LaMnFeP2 (I-4m2) by r2SCAN -> Fe–P nearest-neighbor distance 2.33 Å, Mn–P nearest-neighbor distance 2.33 Å, La–P nearest-neighbor distance 3.17 Å
N4ScZr5 (C2/m, monoclinic) by r2SCAN -> C46 1.2 GPa
BiIrO8Pb2 (Cmmm, orthorhombic) by HSE06 -> size of the largest magnetic moment inside any iridium atomic sphere 0.53 μ_B
As2O10SrV2 (P2_12_12_1, orthorhombic) by r2SCAN+U -> electron band mass 3.00 m0
NaS4SiY (P2_1, monoclinic) by HSE06 -> computed band gap 3.76 eV
Hf2NiAs2 (P63/mmc) by r2SCAN -> Ni–As nearest-neighbor distance 2.25 Å, Hf–As nearest-neighbor distance 2.68 Å
cesium tetrafluoridobromate(III) (Immm, orthorhombic) by r2SCAN -> electron band mass 6.10 m0
La3N4Nb (Pmn2_1, orthorhombic) by r2SCAN -> average volume per atom 19.3 A^3/atom
MgO20Ru4Sr10 (I4/m, tetragonal) by r2SCAN -> band-gap shift per unit pressure 2.6 meV/GPa, computed volume deformation potential of the band gap aV -0.34 eV, normalized volume derivative of the magnetic moment, (V/M)(dM/dV) 0.48, bulk modulus 133 GPa
Ti6CoNi2 (Amm2) by r2SCAN -> interband contribution to ε2 at 3 eV 24, interband contribution to ε2 at 5 eV 7.7
AcN2OTa (P1, triclinic) by r2SCAN -> E above hull 0.0 meV/atom, E_coh per atom 7.02 eV per atom, theoretical density 10.79 g/cm3, E_form (SOC) -2.230 eV per atom
Ca2Si3 (Cmcm) by r2SCAN -> theoretical density 2.51 g/cm3
Br6GeK4 (P4/mnc, tetragonal) by r2SCAN+rVV10 shifted to the HSE06 gap -> refractive index n (λ → ∞) 1.88, electronic dielectric constant 3.55, index of refraction n for 589 nm light 1.95, long-wavelength Δn 0.036, birefringence Δn at 589 nm 0.043, Abbe number 17
ScTe8Zr4 (R-3m, rhombohedral) by r2SCAN+rVV10 -> C11 98.6 GPa, C12 24.3 GPa, C13 28.6 GPa, C33 74.3 GPa, C44 31.8 GPa, C14 -10.2 GPa
AlPdPt2Ti3Zn2 (Amm2, orthorhombic) by r2SCAN -> C44 82.0 GPa, C55 67.4 GPa, C66 71.0 GPa
BrCl3CrRb2 (Aea2, orthorhombic) by r2SCAN+U+rVV10 -> hole effective mass along [100] 1.0 m0, b-axis hole effective mass 1.0 m0, hole mass parallel to the c-axis 15 m0
As2Cs2LiSc (Ibam, orthorhombic) by r2SCAN+rVV10 shifted to the HSE06 gap -> refractive index along the a axis at 589 nm 2.82, refractive index nb at 589 nm 2.74, refractive index nc at 589 nm 3.26
AlO4Rb2Tl (I-4, tetragonal) by r2SCAN -> in-plane electron effective mass m*ab 0.53 m0, electron effective mass along the c axis 0.52 m0
BaPTe3 (P2_1/c, monoclinic) by r2SCAN+rVV10 -> band-gap shift per unit pressure -24.7 meV/GPa, computed volume deformation potential of the band gap aV 0.65 eV, computed dE_g^dir/d ln V 0.71 eV, bulk modulus 26.3 GPa
iridium ditelluride (C2, monoclinic) by r2SCAN+rVV10 -> worst-axis ρ0λ 183 ×10⁻¹⁶ Ω m²
MnO6PaTi (C2/c, monoclinic) by r2SCAN+U -> m*_DOS (electrons) 3.0 m0, 300 K effective density of conduction-band states NC 1.3e+20 cm^-3, separation between the lowest conduction band and the next one of the same spin 0.23 eV, separation between Ec↑ and Ec↓ 1.50 eV, valence-band hole effective mass 2.0 m0, mdh* 2.8 m0
AgCl6Sn (C2/m, monoclinic) by r2SCAN+rVV10 -> magnetic moment per atom 0.00 μB per atom
ErK2PmTe4 (P2/m, monoclinic) by r2SCAN+rVV10 -> average net Bader charge per K atom 0.79 e, average net Bader charge per Pm atom 1.78 e, average net Bader charge per Er atom 1.82 e, average net Bader charge per Te atom -1.29 e
Ni4Sb4Zr3 (I-42m, tetragonal) by r2SCAN -> band-gap shift per unit pressure 1.6 meV/GPa, computed volume deformation potential of the band gap aV -0.19 eV, computed dE_g^dir/d ln V -0.12 eV, bulk modulus 117 GPa
TiZnAl (P-6m2) by r2SCAN -> DOS(EF) 0.39 per eV per atom
Al3Ca3NiSn2 (P-62m, hexagonal) by r2SCAN -> unscreened Drude plasma frequency ħω_p 3.34 eV, minimum principal-axis bare plasma energy ħω_p,min 2.97 eV, energy of the lowest-lying plasmon 13.28 eV, plasmonic FOM (−Re ε/Im ε) at 633 nm 0.07, solar absorptance of an opaque sample 45 %, luminous transmittance of a 10 nm thick film 24 %
Mg2Rh2Y (P4/mbm, tetragonal) by r2SCAN -> PDOS(EF) of yttrium 4d orbitals per eV per atom of Y 0.46, PDOS(EF) of rhodium 4d orbitals per eV per atom of Rh 0.21
C2SZr4 (R-3m, rhombohedral) by r2SCAN -> principal EFG component Vzz at the C site 0.17 ×10²¹ V/m², C-site field-gradient asymmetry parameter 0.00, principal EFG component Vzz at the S site 2.22 ×10²¹ V/m², S-site field-gradient asymmetry parameter 0.00, S quadrupolar coupling constant CQ (absolute value) 3.73 MHz, highest nuclear quadrupole resonance frequency of sulfur 1.86 MHz
Ag2BaGeTe4 (I222, orthorhombic) by r2SCAN+rVV10 -> absorption cross section per particle volume (C_abs/V) for a small sphere immersed in water, 400 to 700 nm 8.0 μm²/μm³, absorption cross section per particle volume (C_abs/V) for a small sphere immersed in water, 700 to 1350 nm 0.95 μm²/μm³
BiMg5Sb2 (Immm, orthorhombic) by r2SCAN+rVV10 -> R at λ = 450 nm 43 %, R at λ = 550 nm 43 %, R at λ = 633 nm 46 %, R at λ = 650 nm 46 %
cobalt digermanide (Fm-3m, cubic) by r2SCAN -> PDOS(EF) of cobalt 3d orbitals per eV per atom of Co 0.64, PDOS(EF) of germanium 4s orbitals per eV per atom of Ge 0.037, PDOS(EF) of germanium 4p orbitals per eV per atom of Ge 0.24
BaSrNi4Sn2 (P-6m2) by r2SCAN -> L* value 75, CIELAB a* -7, b* 4, CIELAB chroma C* 9